Simulation summary

NbWS4 (Cm), sheet, 1 layer | LDA | DOS within ~0.2 eV of E$_F$: 0.460 states/eV per atom
(1 1 1)-oriented bcc Fe surface, 11.3 Å film | PBE | DOS within ~0.2 eV of E$_F$: 1.160 states/eV per atom | spin polarization around the Fermi energy: 23.16 % | largest local magnetic moment (spin contribution): 2.700 μB